Calculated properties

formula & space group & system & theory & result \\
\hline
Cd2 Mg1 Mn1 S4 & Pm & +5.4% shear strain between [100] and [001] & PBEsol & mean distance to the nearest neighbour 2.434 Å; shortest distance from Cd to its first shell of neighbours 2.507 Å; longest distance from Cd to its first shell of neighbours 2.527 Å \\
Al1 As1 P1 Sb1 & P3m1 & - & PBE & formation energy -0.13 eV per atom \\
Ca1 O6 Sr1 Ta2 & P4/mmm & - & PBE & volume 13.2 Å³ per atom \\
Tm2MnS3Se & Cmc21 & - & PBE & formation energy -1.83 eV per atom \\
Ge1 Li2 Mo1 O6 & R$\bar{3}$ & - & GW (G0W0@PBE) & calculated band gap 3.61 eV \\
F2 Na1 Ni1 O1 & P$\bar{1}$ & - & r2SCAN & magnetic moment 0.00 μB per atom \\
As2 Ga1 In2 P1 & Cm & -1% biaxial strain in the (001) plane & LDA & volume 24.5 Å³ per atom \\
Cd1 Hg2 Se3 & Cm & - & Stillinger-Weber (force field) & lowest optical phonon at the zone centre (negative if imaginary) 52.77 cm⁻¹ \\